Calculated properties

A sheet of ordered Sb2S0.5Te2.5 was studied in TASK (remark: doubtful), where its electron affinity χ equals 3.7 eV. The (100) face of GaIn4NAs4 [I-4, No. 82] (thickness t = 18.2 Å) was studied in HSE06, where its electron affinity χ equals 4.2 eV. Within HSE06, the (110) face of cesium silver iridium chloride (Cs2AgIrCl6) [Fm-3m, No. 225] (thickness t = 7.1 Å) is found to have an electron affinity χ of 4.2 eV. Within PBEsol, the (001) surface of BaCrO4 [Cmcm] (4.0 Å film) is found to have an electron affinity χ of 3.9 eV. The (010) face of YHOSe [P2_1/m, No. 11] (thickness t = 5.9 Å) was studied in HSE06, where its electron affinity χ equals 2.1 eV. Within r2SCAN+D3(BJ), a sheet of Pt3TeS4Se [R3, No. 146] (number of layers: 2) (remark: doubtful) is found to have an electron affinity χ of 4.1 eV. Within LDA, the (11-20) face of potassium lithium sulfide (KLiS) [P6_3/mmc, No. 194] (thickness t = 8.3 Å) is found to have an electron affinity χ of 2.1 eV. The (11-20) face of HfLaSbO6 [P312, No. 149] (thickness t = 10.8 Å) was studied in HSEsol, where its electron affinity χ equals 3.5 eV. A sheet of calcium manganese bromide (Ca2MnBr6) [C2/m, No. 12] (1-layer) was studied in HSE06, where its electron affinity χ equals 2.9 eV. Within vdW-DF-C09, the (100) face of Tl2PdBr2Cl4 [I4/mmm, No. 139] (thickness t = 10.4 Å) is found to have an electron affinity χ of 6.2 eV. The (001) surface of RhAsS [P213] (8.6 Å film) was studied in r2SCAN, where its electron affinity χ equals 4.9 eV. A sheet of Al6TeSe5 was studied in PBEsol, where its electron affinity χ equals 3.2 eV. The (11-20) surface of Cd5S4Se [R-3m] (7.7 Å film) was studied in r2SCAN+D4, where its electron affinity χ equals 4.7 eV. The (100) face of Ag2MgGeS4 [I-4, No. 82] (thickness t = 8.5 Å) was studied in LDA, where its electron affinity χ equals 4.9 eV. The (101) face of Rb2TeAt6 [I4/m, No. 87] (thickness t = 13.5 Å) was studied in r2SCAN, where its electron affinity χ equals 4.3 eV. Within HSE12s, the (110) face of magnesium boronitride [P4/mmm, No. 123] (thickness t = 8.7 Å) is found to have an electron affinity χ of 2.8 eV.